DFT results

initially bare Ir(100), after adsorbing 10.2 O per nm², 1.18 nm² cell
functional: r2SCAN+rVV10
remark: a rebuilt layer, which a real surface needn't reach; from a provisional projection
average O–Ir ICOHP of added O bonded to 2 Ir: -4.62 eV
average covalent bond order ICOBI between O and Ir for newly added O bonded to 2 Ir: 0.60